Within r2SCAN+SOC, the (100) NbZnGa surface (P4/nmm) (9.2 Å film) is found to have a density of states within about 0.2 eV of the Fermi level of 0.543 states/eV per atom. the (11-20) Zr₂Ni₃Sn₂ surface (R3m) (6.5 Å film) was studied in r2SCAN, where its density of states within about 0.2 eV of the Fermi level equals 0.853 states/eV per atom.